Crystal & Method & Result \\
\hline
P63mc AlN(10-10) on Fm-3m MgO(100), fit 2 & r²SCAN+rVV10 & work of separation 1.37 J m⁻²; shortest interfacial contact distance 1.87 Å; interfacial dipole 1.88 eV \\
P63/mmc Mg(0001) on Fm-3m Be2C(111) & r²SCAN+rVV10 & shortest interfacial contact distance 2.56 Å; interfacial dipole 0.689 eV \\